We ran rev-vdW-DF2 on the reaction Rh(EtCp)* + H* → Rh* + EtCpH* on Rh(111) (EtCpH: 1-ethylcyclopentadiene) (remark: the saddle is only one stage's, and another may be higher; DFT didn't follow the whole path) and found that its breaking Rh-C bond distance at the TS is 2.04 Å, its C–H distance in the transition state, forming bond is 1.60 Å, its imaginary frequency of the transition state (magnitude, rigid slab) is 873 cm-1, its net Bader charge of the adsorbate at the transition state is -0.01 e and its ZPE(TS) − ZPE(reactant state) is -0.10 eV.